Simulation summary

* two-atom system of uncharged Ta and Tl in free space, ΔE = E_pair − ΣE_atom, lowest electronic state identified: scalar-relativistic r²SCAN (remark: not checked against measurements) interatomic potential at 1 Å 332.4 eV, interatomic potential at 1.1 Å 211.5 eV
* monoclinic β-Ga2O3 (C2/m) with 1.67% of the Ga atoms replaced by Ta (6.3×10²⁰ cm⁻³), ordered array of neutral impurities, 6 nearest-neighbor O, pure host's r2SCAN lattice, spin-orbit coupling neglected: LAK on r²SCAN geometries (remark: the same calculation in HSE06 missed its lab check) optical effective mass along a of the undoped host in the rigid-band approximation at the same electron concentration 0.400 m0, m_opt,b of the pristine host under rigid-band electron doping to the same carrier concentration 0.393 m0, conductivity effective mass normal to a and b for the undoped host with rigid bands filled to the same electron concentration 0.386 m0
* splitting of chemisorbed Al(CH3)2BrCl into adsorbed Al(CH3)2Br and a chlorine adatom on Al-terminated Al3Ta(110): RPBE//rev-vdW-DF2 (remark: an earlier saddle may be higher) energy barrier for the surface reaction from the adsorbed initial state 0.73 eV
* amorphous InGaZnO4, H atom (neighbours In at 1.79 Å (which has 5 O); nearest O at 2.63 and 2.66 Å) at an O vacancy holding one H (charge -1; as H on metal; the missing O was bonded to 1 In, 1 Ga and 1 Zn; nearest metals In at 1.8 Å, Zn at 1.9 Å, Ga at 2.1 Å, In at 2.7 Å and In at 3.5 Å): r²SCAN (remark: such values missed their lab check, which had only other elements; a learned potential made the glass; it may ionize in a larger cell; metals trap two of the electrons, and in HSE06 such forms are almost never as stable as charge +1) ²H quadrupole coupling constant C_Q 0.058 MHz, EFG asymmetry parameter η 0.08
* dissociative ionization of gas-phase HCOF by electron impact to give FCO⁺ + H + 2e⁻: ωB97M-V//ωB97X-D3(BJ) (remark: not checked against measurements) thermodynamic threshold (T = 0 K) 13.62 eV
* gaseous SiCl3CH3: ωB97X-D3(BJ) net dipole moment 2.03 D
* a free-standing (101) film of 8 cation layers cut from polar orthorhombic (Pca21) ZrO2, polar axis c, with 2 H2O taken up on each face and 1 × (H⁺ taken off on the positive face and H⁺ added on the negative face) per 37 Å² cell: r²SCAN+rVV10 (remark: not checked against measurements) average nearest-neighbour bond length in cation plane 7 starting from the polarisation's positive face 2.151 Å, average nearest-neighbour bond length in cation plane 8 starting from the polarisation's positive face 2.131 Å
* gas-phase reaction Si(NMe2)4 + HF → SiF(NMe2)3 + HNMe2: ωB97M-V//PBE0-D3(BJ) (remark: not checked against measurements) ΔH_rxn at 298 K -90.3 kJ mol⁻¹, reaction Gibbs energy, ΔrG, at T = 298 K and p = 1 bar -106 kJ mol⁻¹, reaction Gibbs energy, ΔrG, at T = 500 K and p = 1 bar -116 kJ mol⁻¹, reaction Gibbs energy, ΔrG, at T = 700 K and p = 1 bar -125 kJ mol⁻¹
* the gas-phase dissociative ionization e⁻ + Si5H12 → Si(SiH3)3 + SiH3⁺ + 2 e⁻: PBE0-D3(BJ)//ωB97X-D3(BJ) (remark: not checked against measurements) thermodynamic threshold (T = 0 K) 11.28 eV
* single In atom on freestanding 1T-SnS2 monolayer with two S vacancies at nearest sites on opposite faces, in the ground-state configuration: r²SCAN+rVV10 vertical distance from the sheet midplane 0.00 Å, In Bader charge 1.14 e, Hirshfeld magnetic moment of In 0.02 μ_B, total magnetic moment 1 μ_B, nearest-neighbor In–S distance 2.58 Å
* bare Mo(110), octylphosphonic acid adsorbed, 1.54 nm² cell: transition-state theory on r²SCAN+rVV10 (remark: crowded by its periodic images) activation energy for molecular desorption from the Arrhenius equation at 250 °C 2.54 eV, log₁₀ of the Arrhenius prefactor for desorption of the intact molecule, in s⁻¹, at 250 °C 20.6, log10 of the molecular desorption rate constant in s⁻¹ at 150 °C -9.6, log10 of the molecular desorption rate constant in s⁻¹ at 250 °C -3.8, log10 of the molecular desorption rate constant in s⁻¹ at 350 °C 0.1, log10 of the molecular desorption rate constant in s⁻¹ at 450 °C 2.9
* reaction TaO(NH2)2(g) → Ta(NH2)2(g) + O(g): CCSD(T)//ωB97X-D3(BJ) (remark: not checked against measurements) ΔE_diss(0 K) 8.26 eV
* β-Si3N4(0001) with mixed NH2 (6.0 per nm²) and NH (6.0 per nm²) termination, reaction N-H* + SiMe3(NEt2) → N-SiMe3* + HNEt2 (first ligand exchange), in-plane supercell area 1.50 nm²: HSE06-D3(BJ)//r²SCAN+rVV10 (remark: r2SCAN+rVV10 missed its lab check on barriers; a higher saddle may lie on the way; the by-product is still bonded) reverse barrier from the adsorbed products 0.14 eV
* amorphous In-Ga-Zn oxide (In:Ga:Zn = 10:1:1), O atom (bonded to 3 In and 1 Zn at 1.95 to 2.23 Å) (the higher in coupling of 2 such), defect-free, quenched sample 2: r²SCAN (remark: such values missed their lab check; a learned potential made the glass) ¹⁷O quadrupolar coupling constant C_Q -0.54 MHz, EFG asymmetry parameter η 0.81
* α-quartz silicon dioxide, C interstitial defect (C_i), spin magnetic moments of 0 and 1 μB in charge states +2 and +1, respectively: HISS (remark: the same atoms are lower as another defect; one charge is never the lowest (negative U); other motions may carry the capture; the carrier changes its orbital on the way; one vibration describes it poorly; such barriers missed their lab check, and real ones can be far lower) nonradiative electron capture barrier in the Marcus approximation, charge state +2 before capture 0.25 eV
* dissociation of adsorbed POF3 into adsorbed PF2O and F on Ir(111): RPBE//rev-vdW-DF2 (remark: not checked against measurements) surface reaction energy ΔE, each adsorbate in its own cell -0.72 eV
* the aqueous cleavage of the Si-O bond of SiF3-OSi(OH)2F (a cluster model of SiO2) by H3PO4, 3 further explicit waters, etchant at 1 mol/L, associative path: LC-ωPBE-D3(BJ)/SMD//B3LYP-D4 (remark: this method missed its lab check) Gibbs free energy barrier at 25 °C (largest rise from the reactants or any preceding minimum) 39.2 kJ mol⁻¹, log10 of the Eyring rate constant per bond (s⁻¹) at 25 °C and 1 M etchant 5.9
* gaseous BHCl2⁺, doublet, cation of: dichloroborane: ωB97X-D3(BJ) r(B-H) 1.305 Å, center-to-ligand B-Cl separation 1.668 Å, ∠Cl–B–Cl 147 degrees, smallest angle subtended at boron by its chlorine and hydrogen neighbours 105 degrees, largest Cl–B–H bond angle 108 degrees
* fluorinated silica glass (SiOF) at 7 at.% F (simulated as Si36F8O68), reaction Si-F + HBr → Si-Br + HF of one molecule with one Si-F bond, at one 1.58 Å bond picked for a low transition state, with the attacked Si bonded to 1 F and 3 O, and the leaving F to 1 Si, in the product: r²SCAN+rVV10 (remark: the glass is a bond-switching model) Bader charge on the attacked Si atom 3.15 e, q_Bader(Br of the molecule) -0.69 e
* free-standing (-111) slab of monoclinic (P21/c) Hf0.5Zr0.5O2 with 5 cation layers, strained +1.5% along both in-plane axes, Hf and Zr on alternating atomic planes, nothing adsorbed: PBEsol on r²SCAN+rVV10 geometries (remark: not checked against measurements) surface energy (mean of both faces, relative to the equally strained crystal) 1.18 J/m^2, excess energy over the strain-free bulk monoclinic polymorph (P21/c) 356.5 meV per cation, total energy of the uncleaved crystal at matching strain relative to that of undeformed monoclinic bulk (space group P21/c) 21.7 meV per cation, magnitude of the vacuum potential step across the slab 0.02 eV
* cobalt atom replacing sulfur in a free-standing 2H-MoS2 monolayer: HSE (remark: may be a broken-symmetry spin state; such sites, shapes and spins missed their lab check) overall spin moment when the charge is 0 1 μ_B
* bare, unpassivated (110) RuAl, Cr atom (bonded to 6 C, and to 2 Al of the surface) of intact adsorbed Cr(CO)6, adsorbed at an areal density of 1.00/nm²: r²SCAN ΔSCF on r²SCAN+rVV10 geometries (remark: its lab check passed, but had no case like this; its calibration, in a metal, may not carry over; at best metastable, as a reacted form is lower; less sure for a transition metal in a compound) Cr 2p3/2 XPS peak position on a Fermi-referenced binding-energy scale calibrated with one measured line 573.96 eV
* oxo-transfer reaction MoOF4 + CO → MoF4 + CO2 in the gas phase: transition-state theory with Eckart tunneling on PW6B95-D3(BJ)//ωB97X-D3(BJ) (remark: the same calculation in ωB97M-V missed its lab check on rates; spin-contaminated; part of the path wasn't followed, so the barrier may be higher; needs a change of spin, so may be far slower) log10 of the singlet-channel high-pressure limiting rate coefficient in cm³ molecule⁻¹ s⁻¹ at 100 °C -37.8, log10 of the singlet-channel high-pressure limiting rate coefficient in cm³ molecule⁻¹ s⁻¹ at 200 °C -32.5, log10 of the singlet-channel high-pressure limiting rate coefficient in cm³ molecule⁻¹ s⁻¹ at 300 °C -29.0, log10 of the singlet-channel high-pressure limiting rate coefficient in cm³ molecule⁻¹ s⁻¹ at 400 °C -26.5
* breaking of the germanium-germanium bond in GeH2(OH)-GeH3 (a molecular model of germanium) by liquid water, neat H₂O, direct path not via an adduct, 3 added explicit H₂O: B3LYP-D4/C-PCM (remark: this method missed its lab check; ωB97M-V's barriers for Ge and SiGe are far above those from measured etch rates) G(top) − G(bottom) at 25 °C for the two points that set the ωB97M-V barrier 152.8 kJ mol⁻¹
* YClI + Cl⁻ channel of DEA to gaseous YCl2I: r²SCAN-D4//ωB97X-D3(BJ) (remark: not checked against measurements) thermodynamic threshold (T = 0 K) 1.78 eV
* dicobalt hexacarbonyl tert-butylacetylene adsorbed on AlN(0001), with NH2 on three in four of the top Al atoms and NH3 on the rest, coverage 1.00 × 10¹⁴ cm⁻², molecular state: RPBE-D3//r²SCAN+rVV10 (remark: not checked against measurements; the slab has an unscreened polarization field) adsorption energy E_ads (negative = exothermic) -0.91 eV
* clean Ru(0001) surface, reaction nPrCOOH → C4H7O2* + H* (by O-H scission; nPrCOOH = butanoic acid), at a gas pressure of 10 Pa, in a 1.01 nm² simulation cell: transition-state theory on r²SCAN+rVV10 (remark: this method missed its lab check on sticking probabilities; assumes that the H is carried off; with estimated vibrations) log10(r_net / s⁻¹) per site at 150 °C, competing reactions neglected 4.4, log10(r_net / s⁻¹) per site at 250 °C, competing reactions neglected 4.4, log10(r_net / s⁻¹) per site at 350 °C, competing reactions neglected 4.4, log10(r_net / s⁻¹) per site at 450 °C, competing reactions neglected 4.3
* amorphous In-Zn mixed oxide with a molar In-to-Zn ratio of 1:2, Zn atom (neighbours O at 1.91, 1.93 and 2.05 Å; nearest metal Zn at 2.93 Å; 1.86 Å from the defect) at an O vacancy (charge +1; the missing O was bonded to 1 In and 2 Zn; nearest metals Zn at 1.9 Å, Zn at 1.9 Å, In at 2.1 Å, Zn at 3.3 Å and Zn at 3.4 Å): LAK on r²SCAN geometries (remark: not checked against measurements; a learned potential made the glass; the isotropic part lacks core polarization; this form is never the stable one in HSE06) ⁶⁷Zn Fermi contact coupling constant 97.0 MHz, ⁶⁷Zn hyperfine principal value (smallest in magnitude) 87.0 MHz, intermediate-magnitude principal value of the ⁶⁷Zn hyperfine tensor 93.0 MHz, ⁶⁷Zn hyperfine principal value (largest in magnitude) 112 MHz
* dissociation of adsorbed RhCl(PF3)2 into adsorbed Rh(PF3)2 and Cl on Rh(111): r²SCAN+rVV10//rev-vdW-DF2 (remark: this method puts whole depositions too far uphill; the slab's lower magnetic state isn't used) surface reaction energy ΔE, each adsorbate in its own cell 0.01 eV
* amorphous In-Ga-Zn-O (In:Ga:Zn = 5:1:6), O atom (bonded to 1 In and 3 Zn; 2.51 Å from the defect) at interstitial H (charge -1; as H on metal; nearest metals Zn at 1.7 Å, Zn at 1.7 Å, Zn at 1.8 Å, In at 2.9 Å and Zn at 3.3 Å): r²SCAN (remark: such values missed their lab check; a learned potential made the glass; usually not the lowest form at this charge; includes a lasting rearrangement of the glass) ¹⁷O quadrupolar coupling constant C_Q 2.79 MHz, EFG asymmetry parameter η 0.80
* C2H2/ε-TaN(10-11) (N-terminated surface): detailed balance with unit sticking on r²SCAN+rVV10//rev-vdW-DF2 (remark: the same calculation in rev-vdW-DF2 missed its lab check on binding energies) log₁₀ of the desorption rate coefficient in s⁻¹ at 200 °C -24.6, log₁₀ of the desorption rate coefficient in s⁻¹ at 300 °C -17.4, log₁₀ of the desorption rate coefficient in s⁻¹ at 400 °C -12.3
* tetragonal (P42/nmc) Hf0.5Zr0.5O2 with Mg on 3.12% of the cation sites and compensating vacancies on 1.56% of the O sites, clamped to the polar phase's (111) plane at 0% biaxial strain, in its own lowest orientation, one quasi-random Zr16Hf15MgO63 cell: r²SCAN+rVV10 effective number of nearest neighbors of Mg 4.8, mean bond length around Mg 2.080 Å, effective number of nearest neighbors of Hf 6.6, mean bond length around Hf 2.135 Å, effective number of nearest neighbors of Zr 6.6, mean bond length around Zr 2.153 Å